Task: estimate the r2SCAN result for R3m-phase InGaZnO4 doped on the In site at Ce/(Ce + In) = 11.1 at.% (1.4×10²¹ Ce atoms/cm³) (crystal with Ga and Zn in separate layers, periodic array of neutral dopants, at the undoped r2SCAN lattice, no spin-orbit coupling) (remark: not checked against measurements; dopant states pin the Fermi level, so the carrier count is an estimate).
Answer: mean energy of the lowest majority-spin Ce f level in the conduction band (above the valence band edge) 2.62 eV, bottom of the lowest majority-spin Ce f level in the conduction band (above the valence band edge) 2.59 eV, top of the lowest majority-spin Ce f level in the conduction band (above the valence band edge) 2.69 eV, filling of the lowest majority-spin Ce f level in the conduction band 74 % and share on Ce of the lowest majority-spin Ce f level in the conduction band 93 %